Computed values

QSGW run on Hf2Pd2GaBi (space group P-4m2) finished: calculated minimum direct band gap = 0.446 eV
PBEsol run on Zr3Pt2NiGe3 (space group P3m1) (remark: without LO-TO splitting) finished: highest-frequency Γ mode without LO–TO splitting = 263 cm-1